Formula; Theory; Remark; TS Mo···C distance (bond cleavage) [Å]; Modulus of the imaginary harmonic frequency of the transition structure on a rigid slab [1/cm]; net Bader charge on the adsorbate in the activated complex [e]; ZPE difference between transition state and initial state [eV]
Mo(CH₂CHCH₂)(CO)₂* → Mo(CO)₂* + CH₂CHCH₂* on Mo(110); rev-vdW-DF2; the barrier may be too low, as DFT didn't follow the whole path; 3.71; 93; -2.77; -0.03